Simulation summary

At the r2SCAN meta-GGA level, cubic RuZn6 intermetallic in Fm-3m shows an elastic tensor component C11 of 160 GPa, an elastic tensor component C12 of 101 GPa and an elastic tensor component C44 of 82.5 GPa.